{"formula": "intermetallic BaAg2AuIn", "sg": "Imm2", "xc": "r²SCAN", "size of the Au NMR quadrupolar coupling C_Q [MHz]": 222, "highest nuclear quadrupole resonance frequency of gold [MHz]": 120}
{"formula": "intermetallic Nb3Ir2In3", "sg": "P-62m", "xc": "r²SCAN", "size of the Ir NMR quadrupolar coupling C_Q [MHz]": 61.1, "highest nuclear quadrupole resonance frequency of iridium [MHz]": 30.6}
{"formula": "intermetallic Pd3Au3Al2", "sg": "P-62m", "xc": "r²SCAN", "size of the Au NMR quadrupolar coupling C_Q [MHz]": 113, "highest nuclear quadrupole resonance frequency of gold [MHz]": 57.6}
{"formula": "intermetallic Ti5Nb2Au", "sg": "I4/mmm", "xc": "r²SCAN", "size of the Au NMR quadrupolar coupling C_Q [MHz]": 2.59, "highest nuclear quadrupole resonance frequency of gold [MHz]": 1.30}